Calculated properties

| Formula | Symmetry | Method | Density of states within about 0.4 eV of the Fermi level [states/eV per atom] |
|---|---|---|---|
| La3Cu | Pnma | DFT-r2SCAN | 1.176 |
| InZr3C2 | P63/mmc | MS-PBEl | 0.271 |